Calculated properties

Crystal  Case  Method  Remark  Average E$_{seg}$ per solute atom with respect to the preferred site in bulk Cu, negative if bound [eV]
F at the asymmetric 52.2° grain boundary (3 -4 0)/(2 -11 10) (Σ75) in fcc Cu  lowest arrangement found, 8.34 solute atoms per nm²  DFT (PBEsol)  not checked against measurements; the solute changed the boundary's structure  -1.55